Calculated properties

Crystal  Symmetry  Method  Remark  Result
Mo3Mn  Cmmm  r2SCAN + spin-orbit coupling  -  magnetocrystalline anisotropy energy per unit volume 0.62 MJ/m³; magneto-crystalline anisotropy energy E_MCA 0.23 meV per magnetic atom
Fe–Co–B amorphous alloy (59 at.% Fe, 9 at.% Co and 32 at.% B)  -  r2SCAN  a learned potential made the glass; the density missed its lab check  mean coordination by solid-angle shells 11.920; mean bond length by solid-angle shells 2.392 Å